Calculated properties

pristine monoclinic ZrO2(-111), surface Zr atom (bonded to 6 O, and to O of the adsorbate; 1.4 Å below the adsorbate-free surface's top heavy atom; one of 3 alike) beside intact adsorbed Mo(CO)6, adsorbed at a surface density of 0.75 × 10¹⁴ per cm² by PBEsol ΔSCF on r²SCAN+rVV10 geometries (remark: its lab check passed, but had no case like this; its calibration, in a metal, may not carry over; less sure, as electrons probably drifted into a level that the hole pulls down; less sure for a transition metal in a compound) → Zr 3d5/2 BE (vs. E_vac of the adsorbate-free surface, one-point calibration to experiment) 186.43 eV